First-principles data

Calculations on AlPS4 (#23) with HSE06+BSE yield an EB of the lowest-lying direct exciton of 1.038 eV and an index of refraction at 589 nm (excitons included) of 2.241.